r2SCAN gives ZnAgPS2O2 [C2] an electron effective mass m* of 0.33 m_0.